First-principles data

Nb<sub>2</sub>Ti<sub>2</sub>C<sub>3</sub>N [I4/mmm, No. 139]; PBEsol (remark: doubtful: it includes the strain energy of another functional's geometry); enthalpy of mixing ΔH<sub>mix</sub> from the P4/mmm end members TiNbN<sub>2</sub> and TiNbC<sub>2</sub> -37.93 meV per atom
NbTiCN [I-4m2, No. 119]; rVV10 (remark: doubtful: it includes the strain energy of another functional's geometry); enthalpy of mixing ΔH<sub>mix</sub> from the P4/mmm end members TiNbN<sub>2</sub> and TiNbC<sub>2</sub> -36.25 meV per atom